{"formula": "Fe₂As", "sg": "P4/nmm, tetragonal", "case": "Mn(Fe) (12-fold site), substituted fraction x = 1/16", "xc": "PBEsol", "density of states within about 0.4 eV of the Fermi level [states/eV per atom]": 1.008, "spin polarisation near the Fermi level [%]": -51.49, "net spin moment of the cell [μB]": 26.21, "largest spin moment on one atom [μB]": 2.149}
{"formula": "GaIn₅N₃As₃", "sg": "P31m, trigonal", "case": "Ge(In) (3-fold site), Ge doping level: 20%", "xc": "RPBE", "density of states within about 0.4 eV of the Fermi level [states/eV per atom]": 0.186}
{"formula": "Ta₂HfC₃", "sg": "P3̄m1, trigonal", "case": "neutral v(Hf), 24-atom host supercell", "xc": "WC", "density of states within about 0.4 eV of the Fermi level [states/eV per atom]": 0.262}
{"formula": "ThCu2", "sg": "P6/mmm", "xc": "PBEsol", "density of states within about 0.4 eV of the Fermi level [states/eV per atom]": 0.709}
{"formula": "HfMoN2", "sg": "P-6m2", "xc": "optB88-vdW", "density of states within about 0.4 eV of the Fermi level [states/eV per atom]": 0.296}
{"formula": "VTa₂Hf₂C₅", "sg": "R3m, rhombohedral", "case": "N(C) (site 4 of 5), N doping level: 20%", "xc": "PBE", "density of states within about 0.4 eV of the Fermi level [states/eV per atom]": 0.300}
{"formula": "anti-CdI2-type Ag₂F", "xc": "PBE", "density of states within about 0.4 eV of the Fermi level [states/eV per atom]": 0.125}
{"formula": "HfZr2TiN4", "sg": "R3m", "case": "Ta substituting for Zr (site 1 of 2), 25% Ta", "xc": "revPBE", "density of states within about 0.4 eV of the Fermi level [states/eV per atom]": 0.367}
{"formula": "CdPtY", "sg": "I4mm, tetragonal", "xc": "PBEsol", "density of states within about 0.4 eV of the Fermi level [states/eV per atom]": 0.377}
{"formula": "NbTaB₄", "sg": "Immm, orthorhombic", "xc": "LAK", "density of states within about 0.4 eV of the Fermi level [states/eV per atom]": 0.307}
{"formula": "fcc Ru", "case": "neutral Cᵢ, 27-atom host supercell", "xc": "LDA", "density of states within about 0.4 eV of the Fermi level [states/eV per atom]": 0.924}
{"formula": "moncheite (PtTe₂)", "xc": "r2SCAN+D3(BJ)", "density of states within about 0.4 eV of the Fermi level [states/eV per atom]": 0.374}
{"formula": "Be3Cu", "sg": "C2/m", "case": "neutral Be vacancy (site 2 of 3), 24-atom cell", "xc": "LAK", "density of states within about 0.4 eV of the Fermi level [states/eV per atom]": 0.166}
{"formula": "LaPd2As2", "sg": "I4/mmm", "xc": "PBE", "density of states within about 0.4 eV of the Fermi level [states/eV per atom]": 0.369}
{"formula": "Ru2Al3", "sg": "I4/mmm", "case": "neutral Al vacancy (next to 9 Al and 5 Ru), 25-atom cell", "xc": "PBEsol", "density of states within about 0.4 eV of the Fermi level [states/eV per atom]": 0.463}
{"formula": "Hf₂SSeTe₂", "sg": "Cm, monoclinic", "xc": "optB88-vdW", "density of states within about 0.4 eV of the Fermi level [states/eV per atom]": 0.163}